Computed values

Task: estimate the DFT-r2SCAN result for Sc₃Zr (space group Imm2, orthorhombic).
Answer: colour CIELAB (L*) 80, colour CIELAB (a*) 1, colour CIELAB (b*) -2 and colour CIELAB (C*) 2

Task: estimate the DFT-r2SCAN result for Pt2MnAl (space group P4/mmm).
Answer: colour CIELAB (L*) 79, colour CIELAB (a*) 2, colour CIELAB (b*) 2 and colour CIELAB (C*) 3